Calculated properties

Tl₃AsSe₂S (Cm), neutral Tl monovacancy (VTl) (5-fold site), 28-atom host supercell
functional: r²SCAN
mean outward displacement of first-shell atoms from the defect site: 0.033 angstrom
largest displacement magnitude among host-lattice atoms: 0.265 angstrom

Ba2ZrTiO6 (Fm-3m), neutral O vacancy, 30-atom cell
functional: PBEsol
mean outward displacement of first-shell atoms from the defect site: 0.075 angstrom
largest displacement magnitude among host-lattice atoms: 0.092 angstrom

Sc5Al3N8 (Cmm2), neutral Sc-on-Al antisite (site 1 of 2), 32-atom cell
functional: PBEsol
mean outward displacement of first-shell atoms from the defect site: 0.068 angstrom
largest displacement magnitude among host-lattice atoms: 0.077 angstrom

TaSTe (I4̄m2), neutral S monovacancy (VS), 24-atom host supercell
functional: r²SCAN
mean outward displacement of first-shell atoms from the defect site: -0.058 angstrom
largest displacement magnitude among host-lattice atoms: 0.137 angstrom

TiMoSe₄ (P6̄m2), neutral Mo monovacancy (VMo), 24-atom host supercell
functional: PBE+D3(BJ)
mean outward displacement of first-shell atoms from the defect site: -0.022 angstrom
largest displacement magnitude among host-lattice atoms: 0.031 angstrom

ordered Mg₀.₇₅Zn₀.₂₅O (Cmmm), neutral Zn monovacancy (VZn), 32-atom host supercell
functional: r²SCAN
mean outward displacement of first-shell atoms from the defect site: 0.107 angstrom
largest displacement magnitude among host-lattice atoms: 0.114 angstrom

CuAl₅S₈ (F4̄3m), neutral Al monovacancy (VAl) (6-fold site), 28-atom host supercell
functional: PBE
mean outward displacement of first-shell atoms from the defect site: 0.030 angstrom
largest displacement magnitude among host-lattice atoms: 0.138 angstrom

ε-Ti2N (P42/mnm), neutral N vacancy, 24-atom cell
functional: PBE
mean outward displacement of first-shell atoms from the defect site: 0.029 angstrom
largest displacement magnitude among host-lattice atoms: 0.064 angstrom

LuCu5 (F-43m), neutral Lu vacancy, 24-atom cell
functional: PBE
mean outward displacement of first-shell atoms from the defect site: -0.034 angstrom
largest displacement magnitude among host-lattice atoms: 0.035 angstrom

WMoS4 (P-6m2), neutral W vacancy, 24-atom cell
functional: PBE+D3(BJ)
mean outward displacement of first-shell atoms from the defect site: 0.000 angstrom
largest displacement magnitude among host-lattice atoms: 0.078 angstrom

PdNiGeSi (P21/m), neutral Ge vacancy, 32-atom cell
functional: PBEsol
mean outward displacement of first-shell atoms from the defect site: 0.009 angstrom
largest displacement magnitude among host-lattice atoms: 0.093 angstrom

Na₂Al₂SiGe (P4mm), neutral Al monovacancy (VAl), 24-atom host supercell
functional: PBE
mean outward displacement of first-shell atoms from the defect site: -0.027 angstrom
largest displacement magnitude among host-lattice atoms: 0.080 angstrom